Simulation summary

| Formula | Case | Method | Remark | Result |
|---|---|---|---|---|
| three-step thermal Rh ALD on Rh(111) (Rh(Me-amd)(CO)₂ → O₂ → NH₃) | doses: 10 Pa for 2 s then 100 Pa for 10 s then 100 Pa for 10 s, with 5 s purges, Me-amd: N,N'-dimethylacetamidinate | a mean-field microkinetic model on r2SCAN+rVV10//rev-vdW-DF2 (worse than guessing on published processes) | this model missed its lab check; the model has no sink for the precursor's carbon, so any that stays limits growth; the slab's lower magnetic state isn't used; self-limited growth; the cycles swing, perhaps falsely, and their mean is taken | net number of Rh atoms deposited per unit area per cycle at 300 °C 1.7 atoms/nm² |
| RhSi on Si-terminated RhSi(011) (MnP prototype, b < a < c) by thermal ALD (pulse order: Rh(acac)3, SiH₃CH₃) | doses: 10 Pa for 2 s then 100 Pa for 10 s, with 5 s purges, acac: acetylacetonate | a mean-field microkinetic model on optB88-vdW//rev-vdW-DF2 (worse than guessing on published processes) | this model missed its lab check; growth from the precursor alone may be false; the model has no sink for the precursor's carbon, so any that stays limits growth; self-limited growth, with solid SiO2 favoured | net number of Rh atoms deposited per unit area per cycle at 400 °C 1.4 atoms/nm²; net number of Si atoms deposited per unit area per cycle at 400 °C 1.9 atoms/nm² |